{"compound": "Cd2CuGaS4", "space_group": "I-42m, No. 121", "method": "DFT-PBEsol", "direction-averaged hole mass mh (harmonic mean) [m0]": 0.391}
{"compound": "Bi2O6PbSr", "space_group": "R3, No. 146", "system": "lattice parameters set to SrBi2TiO6 values", "method": "SCAN", "R at 589 nm [%]": 23.92, "real part of the complex refractive index at 589 nm": 2.913, "extinction coefficient κ (λ = 589 nm)": 0.065, "real part of the complex refractive index at 193 nm": 1.994, "extinction coefficient κ (λ = 193 nm)": 1.677}
{"compound": "BeCd6Te7", "space_group": "R3, No. 146", "method": "PET-OMAD-S+D3(BJ) (machine-learned potential)", "bulk elastic modulus [GPa]": 47}
{"compound": "Au5Pd2W", "space_group": "Fmmm, No. 69", "method": "EAM (force field)", "average volume per atom [Å³ per atom]": 16.7}
{"compound": "Fe3Mn", "space_group": "P63/mmc, No. 194", "method": "AM05", "total magnetic moment per atom [μ_B/atom]": 0.00}
{"compound": "GeO4Ti", "space_group": "P-421m, No. 113", "method": "DFT-PBEsol", "formation enthalpy [eV atom⁻¹]": -2.43}
{"compound": "CuMn3P4Sr2", "space_group": "P-4m2, No. 115", "method": "DFT-HSE06", "electronic DOS in a window of about ±0.2 eV centered on the Fermi energy [states/eV per atom]": 0.139, "spin polarization near the Fermi level [%]": -17.13, "highest spin magnetic moment among all atomic sites [μB]": 4.369}
{"compound": "Sr2Zn3Ga4Pb", "space_group": "P-4m2", "system": "+1.6% uniaxial strain along [110]", "method": "DFT-r2SCAN", "strain averaged over the two transverse directions [%]": -0.346}
{"compound": "CrCu2Li2Te4", "space_group": "C2/m, No. 12", "method": "DFT-r2SCAN", "average volume per atom [Å³ per atom]": 22.8}
{"compound": "MnMoNbV", "space_group": "P42/mmc, No. 131", "method": "SevenNet-l3i5 (machine-learned potential)", "formation enthalpy [eV atom⁻¹]": -0.03}
{"compound": "Cs2LuScSe4", "space_group": "R-3m, No. 166", "method": "DFT-r2SCAN", "calculated lowest direct bandgap [eV]": 2.381}
{"compound": "Ca3O6Ta", "space_group": "C2/m, No. 12", "system": "+4.5% isotropic strain within the (100) plane", "method": "DFT-PBEsol", "average volume per atom [Å³ per atom]": 14.1}
{"compound": "N2NbTa", "space_group": "Pmm2, No. 25", "system": "Pmm2 ordering, 33% unlike pairs", "method": "DFT-r2SCAN", "average volume per atom [Å³ per atom]": 11.4}
{"compound": "AgCu2GaSe4", "space_group": "I-42m, No. 121", "method": "r2SCAN+D3(BJ)", "calculated bandgap [eV]": 0.00}
{"compound": "indium orthotantalate", "space_group": "Cmcm, No. 63", "system": "-0.8% isotropic strain within the (001) plane", "method": "optB88-vdW", "direction-averaged hole mass mh (harmonic mean) [m0]": 1.557, "energy relative to the unstrained structure [meV atom⁻¹]": 0.854, "mean in-plane stress σ∥ (positive = tensile) [GPa]": -1.149}
{"compound": "Cu3Al2GaSe6", "space_group": "C2", "system": "on the lattice of Cu3Al2InSe6", "method": "rVV10", "remark": "doubtful: the cells may differ in a second way, such as a distortion that only some of them made, so their differences needn't come from the stated change", "calculated lowest direct bandgap [eV]": 0.587}
{"compound": "Be8Ta3Zr", "space_group": "Fmmm, No. 69", "method": "DFT-PBEsol", "calculated bandgap [eV]": 0.00}
{"compound": "Ti6CoPt", "space_group": "I4/mmm", "system": "-1% biaxial strain in the (001) plane", "method": "DFT-PBEsol", "calculated bandgap [eV]": 0.00}
{"compound": "O2PdRb2", "space_group": "Immm, No. 71", "method": "DFT (LDA)", "transverse elastic wave velocity in the polycrystal [km/s]": 2.272, "elastic Debye temperature θD [K]": 295.7}
{"compound": "F4HK5", "space_group": "R-3m, No. 166", "method": "PET-MAD-S 1.6 (machine-learned potential)", "second-order elastic constant C44 [GPa]": 22.82, "Poisson's ratio (Voigt–Reuss–Hill average)": 0.235, "longitudinal wave speed cL in a polycrystal [km/s]": 4.815, "transverse elastic wave velocity in the polycrystal [km/s]": 2.835, "elastic Debye temperature θD [K]": 348.3}
{"compound": "CsF6GaHg", "space_group": "P312, No. 149", "method": "PET-MAD-S 1.6 (machine-learned potential)", "average volume per atom [Å³ per atom]": 19.8}
{"compound": "CdMgTe2", "space_group": "P-4m2, No. 115", "method": "DFT-r2SCAN", "bulk elastic modulus [GPa]": 39}
{"compound": "Mo3O8V", "space_group": "Pmm2, No. 25", "method": "DFT-PBEsol", "electronic DOS in a window of about ±0.4 eV centered on the Fermi energy [states/eV per atom]": 0.569, "spin polarization near the Fermi level [%]": -7.47, "highest spin magnetic moment among all atomic sites [μB]": 1.022}
{"compound": "LiNaPb2Cl6", "space_group": "R3", "system": "R3 order with 25% unlike pairs", "method": "DFT-PBEsol", "energy per atom referenced to the R3-ordered phase with 100% unlike pairs [meV atom⁻¹]": 13.18}